Simulation summary

intermetallic CaMg₈Cu₄ [C2/m] was studied in TM, where its density of states N(E) averaged over approximately EF ± 0.4 eV equals 0.442 states/eV per atom. intermetallic ScNi₄Ga [F4̄3m] was studied in WC, where its density of states N(E) averaged over approximately EF ± 0.4 eV equals 0.770 states/eV per atom. Neutral Ga on the Rh site (Ga_Rh) in intermetallic Ir₂RhGa₆ [P3̄m1] (calculated in a cell of 36 atoms) was studied in DFT-LDA, where its density of states N(E) averaged over approximately EF ± 0.4 eV equals 0.432 states/eV per atom. intermetallic NbPtAg₃Pd [Pm] was studied in DFT (PBEsol), where its density of states N(E) averaged over approximately EF ± 0.4 eV equals 0.646 states/eV per atom, its isotropic shear modulus μ (Hill approximation) equals 50.28 GPa, its Hill Young's modulus EH equals 137.3 GPa, its NbPtPd₄–NbPtAg₄ mixing energy (Cmmm endmembers as reference) equals -20.69 meV/atom, its Hill-averaged Poisson ratio equals 0.366 and its polycrystalline longitudinal sound velocity equals 4.374 km s⁻¹. Within DFT (PBEsol), a Pb atom occupying a Ga lattice site (Pb_Ga) in Cr₂GaC MAX phase (site fraction 1/8) is found to have a density of states N(E) averaged over approximately EF ± 0.4 eV of 0.909 states/eV per atom, a near-EF spin polarization of 0.34 %, a net spin magnetization integrated over the cell of 0.866 μB and a largest atomic spin magnetic moment of 0.582 μB. A Ta atom occupying an Y lattice site (Ta_Y) in intermetallic MgYAg₆ [C2/m] (site fraction 1/4) was studied in r²SCAN+SOC, where its density of states N(E) averaged over approximately EF ± 0.4 eV equals 0.345 states/eV per atom. Within HSE06 hybrid DFT, the neutral Ga vacancy (V_Ga) (site 3 of 6) in Ga₂NAs [Pm] (calculated in a cell of 24 atoms) is found to have a density of states N(E) averaged over approximately EF ± 0.4 eV of 0.148 states/eV per atom. Within r²SCAN+D3(BJ), a Cd atom occupying a Hf lattice site (Cd_Hf) in 1T-HfTe₂ [P3̄m1] (site fraction 1/9) is found to have a density of states N(E) averaged over approximately EF ± 0.4 eV of 0.276 states/eV per atom. Within r²SCAN+SOC, the neutral Ba vacancy (V_Ba) in BaPdP (barium palladium phosphide) [P2₁3] (calculated in a cell of 24 atoms) is found to have a density of states N(E) averaged over approximately EF ± 0.4 eV of 0.423 states/eV per atom. Within r2SCAN meta-GGA, a neutral Mo vacancy (site 1 of 3) in Mo7Ag [P4/mmm] (32-atom cell) is found to have a density of states N(E) averaged over approximately EF ± 0.4 eV of 0.789 states/eV per atom. Within DFT (PBEsol), a neutral Ga vacancy (5-fold site) in SrGa6 [P4/mmm] (28-atom cell) is found to have a density of states N(E) averaged over approximately EF ± 0.4 eV of 0.350 states/eV per atom. Within SG4, a Cl atom occupying a Te lattice site (Cl_Te) in PtTe (platinum telluride) [R3̄m] (site fraction 1/14) is found to have a density of states N(E) averaged over approximately EF ± 0.4 eV of 0.441 states/eV per atom.